First-principles data

formula; space group; theory; result
Cu2MnSnSe3S; Cm, #8; r2SCAN; largest magnetic moment from the spin density integrated over an atomic sphere 4.17 μ_B
Li2Ca(CO3)2; R-3, #148; r2SCAN+rVV10; V/N 10.4 Å³ per atom
Mn2SnCl6; P-31m, #162; r2SCAN+U+rVV10; compression modulus 42 GPa
SrPuO2Cl; P21/m; HSE06; theoretical min. direct gap 2.24 eV
CmCd3P3; P63/mmc; r2SCAN; conduction-band effective mass 0.47 mₑ
Ni2NbAl; P63/mmc, #194; r2SCAN; V/N 13.4 Å³ per atom
AgMnTe2; P21/m, #11; r2SCAN+rVV10; V/N 26.0 Å³ per atom
Rb2LiInAs2; Ibam; r2SCAN+rVV10; conduction-band effective mass 0.17 mₑ
K2SrCeF8; I-4m2, #119; HSE06; theoretical band gap 4.74 eV
NbPtGa2; P4/mmm, #123; r2SCAN; N(EF) 0.47 per eV per atom
LiCrVO4; Imma, #74; r2SCAN+U; "NN V–O separation 1.88 Å; NN Li–O separation 1.95 Å; NN Cr–O separation 1.98 Å"
WBe12; I4/mmm, #139; r2SCAN; V/N 8.3 Å³ per atom
Y3Ni4Sn2; C2/m, #12; r2SCAN; "CIELAB lightness L* 77; color coordinate a* 1; CIELAB b* (+ yellow, − blue) 7; colour coordinate C* (CIELAB) 7"
MgCoIrAl; F-43m; r2SCAN; abs(m_spin) on Co (SOC) 1.26 μ_B
Cu6Br5Cl; P3m1, #156; r2SCAN+rVV10 shifted to the HSE06 gap; "n⊥c (λ = 589 nm) 2.16; c-axis refractive index at 589 nm 2.23"
Rb2LiCaI5; Cmc21; r2SCAN+rVV10; heat of formation -1.70 eV per atom
LaMgIr; P-62m; r2SCAN; "small-sphere absorption in water over the 400–700 nm range 15 μm²/μm³; small-sphere absorption in water over the 700–1350 nm range 5.2 μm²/μm³"
BaRh2Sn; R-3m, #166; r2SCAN; "NN Rh–Sn separation 2.67 Å; NN Ba–Rh separation 3.15 Å"
Cs3TmSc2Te6; C2/m; r2SCAN+rVV10 shifted to the HSE06 gap; "index of refraction at 589 nm for light polarized perpendicular to the ab-plane 2.74; refractive index along the b axis at 589 nm 3.11; refractive index n along [100] at λ = 589 nm 3.11"
BaBi2O4; C2/m, #12; r2SCAN+rVV10; conduction-band effective mass 0.50 mₑ
Ti3Rh3Ge2Si; P-62m; r2SCAN; "shear modulus μ 80.5 GPa; modulus of elasticity in tension 212 GPa; Poisson's ratio ν 0.32; density 7.83 g/cc; bulk modulus 195 GPa; AU 0.16"
Fe7(HPO4)4(PO4)2; P-1; r2SCAN+U; heat of formation -2.04 eV per atom
La2FeGeO6; P-1; r2SCAN+U; conduction-band effective mass 9.30 mₑ
SrAg6Ga4; P-6m2, #187; r2SCAN; "Ag 4d electron count per atom (filled states) 9.8; centre of gravity of the occupied Ag 4d states with respect to the Fermi energy -5.26 eV; Ga 4s electron count per atom (filled states) 1.4; centre of gravity of the occupied Ga 4s states with respect to the Fermi energy -6.43 eV; Ga 4p electron count per atom (filled states) 2.6; centre of gravity of the occupied Ga 4p states with respect to the Fermi energy -3.05 eV"